SrPt2In7 (I4/mmm) by r²SCAN → nearest neighbours (Pt–In) 2.77 Å, nearest neighbours (Sr–In) 3.25 Å
orthorhombic CaLaON (Pbcm) by r²SCAN → nearest neighbours (Ca–O) 2.27 Å, nearest neighbours (La–N) 2.42 Å
rhombohedral YMg3Ni8 (R3m) by r²SCAN → nearest neighbours (Ni–Ni) 2.39 Å, nearest neighbours (Mg–Ni) 2.73 Å, nearest neighbours (Y–Ni) 2.84 Å
tetragonal Ni15GaSi4 (P4/mmm) by r²SCAN → nearest neighbours (Ni–Si) 2.42 Å, nearest neighbours (Ni–Ni) 2.44 Å, nearest neighbours (Ni–Ga) 2.46 Å
K2Sc2SnSe6 (C2/m) by r²SCAN+rVV10 → nearest neighbours (Sn–Se) 2.70 Å, nearest neighbours (Sc–Se) 2.71 Å, nearest neighbours (K–Se) 3.26 Å
monoclinic Sr4PdGa (C2/c) by r²SCAN → nearest neighbours (Sr–Pd) 3.15 Å, nearest neighbours (Sr–Ga) 3.32 Å
triclinic C12H11IO (P-1) by r²SCAN+rVV10 → nearest neighbours (C–H) 1.08 Å, nearest neighbours (C–C) 1.33 Å, nearest neighbours (C–O) 1.43 Å, nearest neighbours (C–I) 2.09 Å
Mg5P8 (C2/m) by r²SCAN → nearest neighbours (P–P) 2.13 Å, nearest neighbours (Mg–P) 2.69 Å
monoclinic Y2FeSn2 (C2/m) by r²SCAN → nearest neighbours (Fe–Sn) 2.59 Å, nearest neighbours (Y–Sn) 3.11 Å
orthorhombic Zr3Ir2Si3 (Cmcm) by r²SCAN → nearest neighbours (Ir–Si) 2.38 Å, nearest neighbours (Zr–Si) 2.73 Å
tetragonal NbNi2B2 (I4/mmm) by r²SCAN → nearest neighbours (B–B) 1.77 Å, nearest neighbours (Ni–B) 2.11 Å, nearest neighbours (Nb–B) 2.51 Å
orthorhombic LaPdAg (Pmma) by r²SCAN → nearest neighbours (Ag–Ag) 2.68 Å, nearest neighbours (Pd–Ag) 2.70 Å, nearest neighbours (La–Pd) 3.14 Å